First-principles data

At the r²SCAN level, LaPtGa3 (space group I-4m2) shows an interband ε2 (0.5 eV) of 51, an interband ε2 (0.75 eV) of 37, an interband ε2 (1 eV) of 30, an interband ε2 (1.25 eV) of 20, an interband ε2 (1.5 eV) of 19 and an interband ε2 (2 eV) of 19.
At the r²SCAN level, tetragonal Ni3 Pt1 (space group I4/mmm, #139) shows an interband ε2 (3 eV) of 11 and an interband ε2 (5 eV) of 5.3.
According to r²SCAN, tetragonal Cu1 Ta1 Zn2 (space group P4mm, #99) has an interband ε2 (0.5 eV) of 55, an interband ε2 (0.75 eV) of 41, an interband ε2 (1 eV) of 26, an interband ε2 (1.25 eV) of 19, an interband ε2 (1.5 eV) of 15 and an interband ε2 (2 eV) of 13.
According to r²SCAN, orthorhombic Co1 Ir1 Mn1 Ta1 (space group Pmmm, #47) has an interband ε2 (0.5 eV) of 18, an interband ε2 (0.75 eV) of 16, an interband ε2 (1 eV) of 20, an interband ε2 (1.25 eV) of 24, an interband ε2 (1.5 eV) of 21 and an interband ε2 (2 eV) of 20.
According to r²SCAN, La2PdPt3As4 (space group P-4m2) has an interband ε2 (0.5 eV) of 38, an interband ε2 (0.75 eV) of 42, an interband ε2 (1 eV) of 37, an interband ε2 (1.25 eV) of 21, an interband ε2 (1.5 eV) of 13 and an interband ε2 (2 eV) of 14.
According to r2SCAN+rVV10, rhombohedral Ge2 Se3 (space group R3̄m, #166) has an interband ε2 (3 eV) of 12 and an interband ε2 (5 eV) of 13.
According to r²SCAN, Sc3Mg2Pd4 (space group P-3m1) has an interband ε2 (3 eV) of 9.0 and an interband ε2 (5 eV) of 7.3.
According to r²SCAN, tetragonal Mn1 Ru3 Zr4 (space group P4/mmm, #123) has an interband ε2 (0.5 eV) of 52, an interband ε2 (0.75 eV) of 43, an interband ε2 (1 eV) of 39, an interband ε2 (1.25 eV) of 32, an interband ε2 (1.5 eV) of 28 and an interband ε2 (2 eV) of 22.
At the r²SCAN level, beta-LuAlB₄ shows an interband ε2 (0.5 eV) of 67, an interband ε2 (0.75 eV) of 38, an interband ε2 (1 eV) of 21, an interband ε2 (1.25 eV) of 15, an interband ε2 (1.5 eV) of 14 and an interband ε2 (2 eV) of 11.
According to r²SCAN, cubic Ag1 Ge1 Sr2 (space group Fm3̄m, #225) has an interband ε2 (0.5 eV) of 30, an interband ε2 (0.75 eV) of 15, an interband ε2 (1 eV) of 7.6, an interband ε2 (1.25 eV) of 8.6, an interband ε2 (1.5 eV) of 9.9 and an interband ε2 (2 eV) of 15.
At the r²SCAN level, orthorhombic Ir1 Nb14 Rh1 (space group Cmmm, #65) shows an interband ε2 (0.5 eV) of 120, an interband ε2 (0.75 eV) of 75, an interband ε2 (1 eV) of 56, an interband ε2 (1.25 eV) of 45, an interband ε2 (1.5 eV) of 37 and an interband ε2 (2 eV) of 27.
At the r²SCAN level, hexagonal P1 Sc2 Te1 (space group P6₃/mmc, #194) shows an interband ε2 (0.5 eV) of 0.02, an interband ε2 (0.75 eV) of 1.5, an interband ε2 (1 eV) of 6.3, an interband ε2 (1.25 eV) of 8.6, an interband ε2 (1.5 eV) of 9.7 and an interband ε2 (2 eV) of 14.